formula, symmetry, system, functional, remark, result
La2MgTe5Zn, "Cmc21, orthorhombic", "H_i defect, under the most favorable growth conditions for the defect", r2SCAN+rVV10 with HSE06 band edges, -, formation energy with Fermi level at valence band top (charge +1) 1.25 eV; formation energy with Fermi level at valence band top (charge 0) 2.08 eV; formation energy with Fermi level at valence band top (charge -1) 2.58 eV
O7SeTe2, "Pmn21, orthorhombic", -, r2SCAN+rVV10, -, layer ionisation energy 8.49 eV; layer electron affinity 4.76 eV; layer thickness between outermost nuclei 9.52 Å; layer spacing in the crystal 7.37 Å; shortest contact between layers 2.81 Å
zinc-blende cadmium(II) telluride, "F-43m, cubic", (Ga_Cd + Cl_Te) complex, r2SCAN meta-GGA, -, metastable transition level above valence band (+2/+1) 0.73 eV; metastable transition level above valence band (+1/0) 0.62 eV
2H-gallium monoarsenide, -, Ga_i defect, DD-RSH-CAM, further charges may be stable, transition level above valence band (+1/0) 1.52 eV; transition level below conduction band (+1/0) 0.00 eV